Calculated properties

Within LDA, Ba₂TaSnO₆ (space group P4/mmm) (at a pressure of 8 GPa) is found to have a density of electronic states g(E) within roughly 0.2 eV on either side of the Fermi level of 0.268 states/eV per atom. Zr₆ScGa₂P₃ (space group C2/m) was studied in HSE06, where its volume per atom equals 20.3 Å³ per atom. Rb2TlInTe2 (space group Pm) was studied in r2SCAN, where its average distance between Rb and its 6 nearest neighbours equals 3.708 Å. MgPtO₃ (space group Cmcm) was studied in PBEsol (remark: doubtful), where its directional harmonic mean hole mass ⟨1/mh*⟩⁻¹ equals 1.778 m_e. ScIn3AlN5 (space group R3m) (+2% uniaxial strain along [1-100]) was studied in HSE06 (remark: without LO-TO splitting), where its top zone-centre optical mode equals 751 cm-1. ZrMoW4 (space group F-43m) was studied in PET-OMAD-S (machine-learned potential) (remark: without LO-TO splitting), where its top zone-centre optical mode equals 289 cm-1. Within HSE06, lithium tetraiodoaluminate (space group I-4) (remark: without LO-TO splitting) is found to have a top zone-centre optical mode of 340 cm-1. Within EAM (force field), γ′-TaCo₃ (under biaxial strain of +1.5% in the (001) plane) (remark: without LO-TO splitting) is found to have a top zone-centre optical mode of 283 cm-1. Within LAK, Ca₂ScIO₆ (space group R3) (remark: doubtful: it includes the strain energy of another functional's geometry) is found to have a formation energy per atom of -2.45 eV atom⁻¹. Within MACE-MPA-0 (machine-learned potential), MnP-type tungsten phosphide (space group Pnma) ([100] axis strained uniaxially by -2%) is found to have an E_strained − E_unstrained of 5.027 meV per atom and a σ_uniaxial (tensile > 0) of -5.467 GPa. Within LDA, zirconium ditelluride (space group R-3m) (at a pressure of 4.5 GPa) is found to have a lowest ω_opt(Γ) (< 0 if imaginary) of 103.2 cm-1. Within PET-OMAD-S (machine-learned potential), AlB₄N₅ (space group R3m) (remark: without LO-TO splitting) is found to have a top zone-centre optical mode of 1248 cm-1. LaRhP (space group I4₁md) ([110] axis strained uniaxially by -2.4%) was studied in PBEsol (remark: without LO-TO splitting), where its top zone-centre optical mode equals 339 cm-1. Within PBEsol, IrCuAl₂ (space group P-6m2) is found to have a ρ(300 K) of 17.4 micro-ohm cm. Within PBEsol, YSc₅WO₁₂ (space group P1) (under biaxial strain of +2% in the (001) plane) (remark: without LO-TO splitting) is found to have a top zone-centre optical mode of 805 cm-1. ZrPtSSe₃ (space group Pm) was studied in LDA (remark: doubtful: it includes the strain energy of another functional's geometry), where its formation energy per atom equals -0.85 eV atom⁻¹.